Compound, Space group, System, Functional, Remark, Result
Al(C2H5)2Cl(ads) on Ni2Al3(10-11) with Al termination, -, -, detailed balance with unit sticking on optB88-vdW//rev-vdW-DF2, the same calculation in rev-vdW-DF2 missed its lab check on binding energies, common logarithm of the desorption rate coefficient k_des in s⁻¹ at 200 °C -3.1; common logarithm of the desorption rate coefficient k_des in s⁻¹ at 300 °C 0.4; common logarithm of the desorption rate coefficient k_des in s⁻¹ at 400 °C 2.8
TaB2, P6/mmm, "C trapped at a vacancy of B, C next to 3 B, including the vacancy's formation, C taken from CH4 with release of H2, removed B referred to the pure element", r²SCAN, "not checked against measurements; the real crystal is probably full of vacancies, unlike this ideal one", solution energy without ZPE correction 4.15 eV; heat of solution with zero-point correction 3.57 eV
"HfO2(-111) (monoclinic, hydroxylated, 2.3 terminal OH nm⁻² + 2.3 bridging OH nm⁻²)", -, "surface Hf atom (bonded to 6 O, and to O of the adsorbate; 1.9 Å below the adsorbate-free surface's top heavy atom; one of 4 alike) beside intact adsorbed Cr(CO)6, coverage 0.76 per nm²", r²SCAN+rVV10, a bond of the surface opens, minimum bond distance r_min(Hf–O) 2.01 Å; length of the longest hafnium–oxygen bond 2.25 Å; Hf–O bond length to the adsorbate 2.46 Å
hexagonal La2O3, "P-3m1, No. 164", "Co_La, charge -2, spin 1, about C1 symmetry, nucleus: La with 7 O at 2.33 to 2.99 Å, 3.43 Å from the atom with the most spin, mean of 2 alike", HSE, hardly checked against measurements for such a metal; the isotropic part lacks core polarization, eigenvalue of the ¹³⁹La hyperfine interaction tensor with the smallest absolute value -2.54 MHz; intermediate-magnitude principal value of the ¹³⁹La hyperfine tensor -2.72 MHz; principal ¹³⁹La hyperfine coupling of largest magnitude -3.55 MHz
bare α-quartz SiO2(0001) closed by siloxane bridges, -, "etch step (*O)3SiF + HF(g) → (*O)2SiF2 + *OH (HF breaking the Si-O back bond; once the site has reacted with 1 HF), 1.44 nm² cell", HSE06-D3(BJ)//r²SCAN+rVV10, one edge is a state of the slab's back, "computed band gap of the thin slab before the reaction step, including surface states 7.43 eV; slab valence band maximum (VBM) including surface states, relative to vacuum, before reaction -9.56 eV; slab conduction band minimum (CBM) including surface states, relative to vacuum, before reaction -2.13 eV; computed band gap of the thin slab at the transition state, including surface states 7.25 eV; computed thin-slab band gap including surface states with the products adsorbed 7.36 eV"
the reaction SiBrI2* → SiBrI* + I* on Sc/Si-terminated ScSi(010) (axes c < a < b), -, -, rev-vdW-DF2, not checked against measurements, "reaction energy E_rxn, non-interacting separate adsorbates -1.03 eV"
"Be/Ge co-substituted GaN in the layered hexagonal phase, kept flat, with cation-site fractions of 16.7% and 16.7%, respectively", -, "stress-free, one quasi-random Ga32Be8Ge8N48 cell", GGA-PBEsol, not checked against measurements, total energy difference with respect to the wurtzite phase 444.7 meV per formula unit
rhombohedral AlLaO3, "R-3c, No. 167", "vanadium dopant on an Al site, net spin 1 μB at charge +1 and 2 μB at charge 0", HISS + one-dimensional multiphonon theory with HSE06 coupling, "the carrier changes its orbital on the way; from an extrapolated curve; depends on where the coupling is taken; such values missed their lab check badly, and real capture can be far faster", "hole-capture cross section of the 0 charge state at 300 K, direct multiphonon process 1.2e-21 cm²"
Ga-Zn-O in the amorphous phase (Ga:Zn at. ratio 2:1), -, "O atom (bonded to 1 Ga and 2 Zn; 3.79 Å from the defect) at an O vacancy (charge +2; the missing O was bonded to 3 Ga; nearest metals Ga at 2.5 Å, Ga at 3.3 Å, Zn at 3.3 Å, Zn at 3.4 Å and Ga at 3.5 Å)", r²SCAN, "not checked against measurements; a learned potential made the glass; includes a lasting rearrangement of the glass; without the cell's charged background, about 0.2 eV higher per unit of positive charge; with the core hole its sign may differ", "O 1s binding energy shift in the initial-state approximation, relative to the O mean in the pristine film -0.88 eV; O 1s binding energy shift in the initial-state approximation, relative to the same atom without the defect -0.12 eV"
the gas-phase ligand exchange Ni(acac)2 + AlH(CH3)2 → NiH(acac) + Al(acac)(CH3)2, -, acac: acetylacetonate, transition-state theory with Eckart tunneling on r²SCAN-D4//ωB97X-D3(BJ), "not checked against measurements; in ωB97M-V at 300 °C it's limited by collisions, so only an upper bound; a ground state's spin is unsure; overstated, as the saddle lies below the reactants; a second search found a slower path, over a saddle", log10 of the bimolecular rate constant in cm³/(molecule·s) at 100 °C (high-pressure limit) -9.5; log10 of the bimolecular rate constant in cm³/(molecule·s) at 200 °C (high-pressure limit) -9.4; log10 of the bimolecular rate constant in cm³/(molecule·s) at 300 °C (high-pressure limit) -9.4; log10 of the bimolecular rate constant in cm³/(molecule·s) at 400 °C (high-pressure limit) -9.4
H-free amorphous silicon oxycarbide with 9 at.% C (Si42C10O64 model), -, "reaction Si-O + HBr → Si-Br + H-O of one molecule with one Si-O bond, at one 1.65 Å bond picked for a low transition state, with the attacked Si bonded to 3 O and 1 C, and the leaving O to 2 Si at an angle of 92° to the bond", r²SCAN on r²SCAN+rVV10 geometries, the same calculation in r2SCAN+rVV10 missed its lab check on reaction energies; the glass is a bond-switching model, "energy of reaction from the separated gas molecule and glass, negative when energetically favored 0.00 eV"
rutile GeO2, "P42/mnm, No. 136", "nearest-neighbor Si_Ge–Ga_Ge pair, charge 0, spin 1/2, about Cs symmetry, nucleus: O with 1 Si at 1.84 Å, 1 Ge at 2.05 Å and 1 Ga at 2.08 Å, with the most spin", PBEsol on HSE06 geometries, -, isotropic part of the ¹⁷O hyperfine tensor -16.2 MHz; ¹⁷O dipolar hyperfine coupling T (A∥ = a_iso + 2T) -52.7 MHz; ¹⁷O quadrupolar coupling constant CQ -0.69 MHz; site spin magnetisation (Voronoi-cell integration) 0.350 electrons
reaction Ir(hfac)(CO)2* → Ir(CO)2* + hfac* on Ir(111) precovered with 6.2 CH3 per nm², -, "1.61 nm² cell, hfac: hexafluoroacetylacetonate", r²SCAN+rVV10//rev-vdW-DF2, "the same calculation in rev-vdW-DF2 missed its lab check on clean surfaces' barriers; the barrier may be too high, as the path starts above the reactants' lowest state; the clean surface's value is doubtful", "ΔΔE_TS (covered − clean, each vs. gas phase) 2.27 eV"
wurtzite GaN, "P63mc, No. 186", "O_i, charge -2, C3v symmetry", PBEsol at r²SCAN's lattice, -, mean separation of the defect's oxygen atom from 3 neighbouring gallium atoms 1.901 Å
amorphous HfF4, -, "ligand transfer F* + B(CH3)3 → CH3* + BF(CH3)2, which hands CH3 to a top Hf atom (originally bonded to 6 F), 1.39 nm² cell", r²SCAN+rVV10, one site of one small amorphous model, "r(C-Hf) at the TS, bond formed 2.23 Å; r(B-F) at the TS, bond formed 1.45 Å; r(B-C) at the TS, bond broken 2.42 Å; r(F-Hf) at the TS, bond broken 2.17 Å; lower-bound estimate of the imaginary harmonic frequency at the transition state 118 cm⁻¹"
Ta2O5 in non-crystalline form, -, "reaction Ta-O + H2S → Ta-SH + H-O of one molecule with one Ta-O bond, at one 2.02 Å bond picked as typical, with the attacked Ta bonded to 6 O, and the leaving O to 2 Ta at an angle of 167° to the bond", transition-state theory on r²SCAN+rVV10, "not checked against measurements; a learned potential made the glass; other bonds change too; the search is unsure in glasses with a metal; includes the molecule's move from another atom, where it may react more easily; the attacked bond doesn't fully break; no tunnelling or back reaction", "log10(k/s⁻¹) at 400 °C, with the molecule already next to the bond 2.1; log10(k/s⁻¹) at 900 °C, with the molecule already next to the bond 6.9"
the aqueous cleavage of the Si-N bond of SiF3-NHSiH3 (a cluster model of silicon nitride) by H3PO4, -, "no further explicit waters, etchant at 1 mol/L, associative path", PBE0-D3(BJ)/SMD//B3LYP-D4, this method missed its lab check; the change with temperature is unreliable; ωB97M-V's Si-N barriers are far below those from measured etch rates, "log10 k (Eyring, per bond, k in s⁻¹, 80 °C, 1 M etchant) 7.1; log10 k (Eyring, per bond, k in s⁻¹, 160 °C, 1 M etchant) 6.7"
"Hf0.5Zr0.5O2:Al,Ta (6.25 and 6.25 cat%, respectively) in the monoclinic P21/c phase", -, "clamped to the polar phase's (001) plane at 0% biaxial strain, in its own lowest orientation, one quasi-random Hf14Zr14Al2Ta2O64 cell", DFT-LDA, not checked against measurements, pseudocubic short-axis length 4.958 Å; bpc (apc ≤ bpc ≤ cpc) 5.193 Å; longest cell edge in the pseudocubic setting 5.196 Å
the reaction Al(CH3CH(CH2)CH3)(Cp)* → Al(Cp)* + CH3CH(CH2)CH3* on Al-terminated NiAl(100), -, -, r²SCAN+rVV10//rev-vdW-DF2, "the same calculation in rev-vdW-DF2 missed its lab check; an adsorbate's ring lies on the surface, and has nearly left its metal", reaction barrier measured from the adsorbed reactant 0.46 eV
layered hexagonal (held flat) GaN with Zn on 8.33% of the cation sites and Zr on 8.33% of the cation sites, -, "clamped to the wurtzite phase's (0001) plane at -2% biaxial strain, one quasi-random Ga40Zn4Zr4N48 cell", r²SCAN+rVV10, not checked against measurements, lattice parameter a 3.159 Å; c-axis lattice parameter 5.248 Å
ZrHfO4, "Pc, No. 7", "nearest-neighbor V_Zr–W_Hf pair, polar orthorhombic phase, Hf and Zr in alternate (001) planes, charge 0", r²SCAN, -, mean Bader charge on 2 O atoms at 3.1 Å from the defect centre -1.25 e; Bader charge of one Zr atom 3.1 Å from the defect center 2.63 e; Bader charge of one O atom 3.6 Å from the defect center -1.26 e; Bader charge of one O atom 3.7 Å from the defect center -1.31 e; Bader charge of one Hf atom 3.8 Å from the defect center 2.66 e; Bader charge of one O atom 3.9 Å from the defect center -1.31 e
gas-phase dissociative ionization e⁻ + Me2S2 → SMe⁺ (rearranged) + SMe + 2 e⁻, -, parent molecule: dimethyl disulfide, r²SCAN-D4//ωB97X-D3(BJ), not checked against measurements, 0 K thermochemical threshold energy 10.62 eV
cubic GaP, "F-43m, No. 216", "P primary knock-on atom (PKA), bonded to 4 Ga, 144-atom cell at 0 K, kicked along [-0.08 -1 -0.75], 33° from pointing at a bonded neighbour, on a line that passes 0.6 Å from the P atom 3.8 Å ahead, one trajectory after a recoil of 20.6 eV", r²SCAN, not checked against measurements, max. PE over trajectory frames (perfect lattice taken as zero) 16.38 eV
dissociation SiH2Cl2* → SiH2Cl* + Cl* on the mixed Ru/Si-terminated RuSi(110) surface (CsCl structure) precovered with 2.1 tmm per nm², -, "0.97 nm² cell, tmm: trimethylenemethane", rev-vdW-DF2, "this method missed its lab check on clean surfaces' barriers; the barrier may be far too high, as the path may not begin at the reactant's lowest pose", "Ea of the reverse step, with the products adsorbed apart as the reference 1.00 eV; saddle-point energy with respect to the gaseous reactant -0.80 eV; ΔΔE_TS (covered − clean, each vs. gas phase) -0.04 eV"